First-principles data

In2Al6As6BiSb in Cm by HSE06 => theoretical band gap 0.75 eV
Ta4Ru in I4/m, (110) surface, 5.1 Å film by MGGAC => theoretical band gap 0.00 eV
EuFe2Si2 in I4/mmm by HSE06 => theoretical band gap 0.00 eV
Zr-Co-Al compound Zr₂Co₂Al in P4/mbm, tetragonal, (100)-oriented surface, d_slab = 3.4 Å by HSE06 => theoretical band gap 0.00 eV
Au-In-Sn-Bi compound Au₂In₂SnBi in R3m, rhombohedral, (11-20)-oriented surface, d_slab = 9.3 Å by HSE06 => theoretical band gap 0.00 eV
zinc phosphide ZnP₂ in Pna2₁, orthorhombic, (100)-oriented surface, d_slab = 9.2 Å by r2SCAN+D3(BJ) => theoretical band gap 1.54 eV; vs lab value: bulk ZnP2 (β, monoclinic): band gap = 1.6 eV (single crystal, exciton series limit, exciton absorption series)
GaAlSTeSe in P1, triclinic by MS2 => theoretical band gap 2.42 eV
KHI₂ in I4/mcm, tetragonal by WC => theoretical band gap 3.68 eV